First-principles data

Task: estimate the DFT-HSE06 result for Ga_Al–S_N in AlN (q = 0, S = 1/2, approximate Cs symmetry).
Answer: total aluminum spin population 0.28 electrons, total gallium spin population 0.30 electrons, total nitrogen spin population 0.43 electrons and total sulfur spin population 0.00 electrons

Q: What does r²SCAN+rVV10 give for h-BN-like Zn0.67Mg0.33O with 8.33% Sc and 4.17% compensating vacancies on the cation sublattice, constrained to be planar (σ = 0, single SQS configuration, Zn26Mg16Sc4O48)?
A: The unit-cell volume per cation site is 22.47 Å3 and the ratio of the c to the a lattice parameter is 1.260.